HSE06 predicts that the Pt_Al defect in w-aluminum nitride (charge +1, spin 1, about C3v symmetry, nucleus: Al with 4 N at 1.87 to 1.91 Å, 2.99 Å from the atom with the most spin, mean of 3 alike) (remark: the sign means little, as η is near 1) has a quadrupole coupling eQVzz/h of ²⁷Al of -4.70 MHz and a field-gradient asymmetry η of 0.99.
r2SCAN+rVV10 + harmonic transition-state theory on rescaled rev-vdW-DF2 geometries and vibrations predicts that outward H diffusion at Mo(100) (weakest-bound adatom at 10.1 H/nm² coverage (8 per cell), other adatoms staying on the surface, most stable site within 2.15 Å below the surface → most stable surface site, tunneling neglected) (remark: not checked against measurements; the saddle leads to a state with another adatom moved; almost no barrier, so only a formal rate) has a log10 of the rate constant in s⁻¹ (200 °C) of 13.0, a log10 of the rate constant in s⁻¹ (300 °C) of 13.1 and a log10 of the rate constant in s⁻¹ (400 °C) of 13.1.